Computed values

- Na2PdAs2 [Cmcm, #63]: r2SCAN, of the electrons alone, at long wavelengths birefringence 0.939, refractive index 3.643
- NaCaTa2O6 [Amm2, #38]: r2SCAN+rVV10, from the optical spectrum plasma energy of the free electrons 2.62 eV
- Cd6Ti6TeO20 [P1]: r²SCAN volume 11.9 Å³ per atom
- K3ReH6 [Fm-3m, #225]: r²SCAN theoretical least direct gap 0.52 eV
- BiCl [C2/m]: r2SCAN+rVV10 density 6.55 g/cm³, energy above competing phases 26 meV/atom, cohesive energy 2.72 eV/atom
- SrSiP2 [I-42d, #122]: PBE density 3.17 g/cm³, energy above competing phases 1 meV/atom, cohesive energy 3.99 eV/atom
- C6H6N4 [P-1]: HSE06+D3 formation energy -0.04 eV per atom
- ThUBe26 [F432, #209]: time-dependent r2SCAN main peak of electron energy loss by TDDFT 18.1 eV
- TaVH3 [Cmme, #67], compare: mixture: RPBE volume in RPBE 8.19 Å³ per atom, formation energy in RPBE -0.048 eV per atom, largest moment on an atom in RPBE 0.00 μB
- LiRu2Rh [P3m1, #156]: r²SCAN formation energy -0.01 eV per atom
- VSb [Cmcm, #63]: r²SCAN largest atomic moment 2.20 μB, magnetisation 0.00 T, size of the spin polarisation at Fermi level 0.0 %, lead of parallel spins over the best other order -189 meV per magnetic atom
- chalcopyrite MgSnAs2 [I-42d]: r²SCAN magnetic moment 0.00 μB per atom